Computed values

Crystal  System  Method  Remark  Result
gaseous ZnMe(NEt2)  name: (diethylamido)(methyl)zinc  ωB97M-V//ωB97X-D3(BJ)  -  nitrogen 2p content of the orbital vacated by vertical electron removal 75 %; hydrogen 1s content of the orbital vacated by vertical electron removal 18 %; rms radius of the hole orbital for vertical ionization 1.5 Å
the reaction Ni(EtCp)* + H* → Ni* + EtCpH* on Ni-terminated δ-Ni2Si(100) (axes b < a < c)  EtCpH: 1-ethylcyclopentadiene  RPBE//rev-vdW-DF2  this method puts whole depositions too far uphill  reaction energy relative to isolated adsorbed species, without coadsorbate interactions -0.01 eV